formula; symmetry; system; theory; result
TaPt2; Immm; shear strain of +1.2% between the [100] and [010] directions; PET-MAD-S 1.6 (machine-learned potential); lowest zone-centre optic mode frequency (negative when imaginary) 101.4 1/cm
PbSn2ZnSe2S2; Cm; -; DFT (LDA); me* 0.22 m_0
NaIn3Sb2Te2; P-4m2; -; optB86b-vdW; formation energy -0.28 eV atom⁻¹
K2Mg3SiP4; C222; -; DFT-r2SCAN; V/N 24.2 Å³/atom
Al3B2As5; R3m; (10-10) in-plane biaxial strain of +1.2%; DFT-PBEsol; "total energy per atom referenced to zero strain 3.267 meV per atom; ⟨σ∥⟩ (tension positive) 2.258 GPa"
Cs2SN2; R-3m; -; WC; formation energy -0.63 eV atom⁻¹
Ni4LiCu; P2/m; -; DFT-HSE06; magnetic moment per atom 0.51 μB/atom
CsKLi2Te2; P4mm; -; PBEsol on HSE06 bands+SOC; "electron mobility averaged over all directions at 300 K 82.73 cm² V⁻¹ s⁻¹; basal-plane electron mobility at 300 K 86.51 cm² V⁻¹ s⁻¹; electron mobility μe in the c direction at 300 K 75.18 cm² V⁻¹ s⁻¹"
TiW4; P-1; -; OFR2; density of electronic states g(E) within roughly 0.4 eV on either side of the Fermi level 0.635 states/eV per atom
MgLaCuP2; P3m1; in the MgYCuP2 lattice; DFT-HSE06; theoretical direct gap Eg,dir 1.676 eV
Pt2NiCuAl2; R3m; shear strain of +4.5% between the [1-100] and [11-20] directions; PBEsol+DMFT; "largest long-lived d-shell local moment in the paramagnetic state 0.275 μB; largest instantaneous d-electron local moment 1.026 μB; quasi-particle mass in units of the bare band mass 1.575"
Na3AuO; Pm-3m; +3% biaxial strain in the (001) plane, other dimensions held; DFT-HSE06; theoretical direct gap Eg,dir 1.758 eV
Zn3Se2Te; Imm2; -; DFT-PBEsol; formation energy -0.56 eV atom⁻¹
Cd3Hg2SeTe4; R3m; (10-10) in-plane biaxial strain of -2.4%; DFT-PBEsol; theoretical band gap Eg 0.00 eV
bromosilane; Cmc21; pressurized to 2 GPa; PBE0; theoretical direct gap Eg,dir 6.678 eV
HfSnO4; Pmn21; -; DFT-PBEsol; "density 9.803 g/cm3; mean NN distance 2.102 angstrom; lattice constant a 3.353 angstrom; b 5.544 angstrom; unit cell dimension c 6.583 angstrom; mean bond length between the Sn site and its 9 nearest neighbours 2.350 angstrom"